At the DFT-HSE06 level, tetragonal intermetallic Mg$_{2}$In [#139] (remark: doubtful) shows a D(E) averaged from about 0.2 eV below to about 0.2 eV above E$_{F}$ of 0.308 states/eV per atom.

According to SG4, orthorhombic lead diselenide (PbSe$_{2}$) [#58] has a formation energy from the elements of -0.22 eV/atom.

According to GAM, Mo2Ru3Ni [P-6m2] (+6.75% shear strain between [11-20] and [1-100]) has a D(E) averaged from about 0.2 eV below to about 0.2 eV above E$_{F}$ of 1.240 states/eV per atom, a spin polarization near the Fermi level of -19.33 % and a maximum local spin moment of 0.573 μB.

According to r2SCAN+D3(BJ), As4Se3 [R-3m] (at 1.5 GPa) has a lowest zone-center optical phonon frequency (negative if imaginary) of 30.13 1/cm.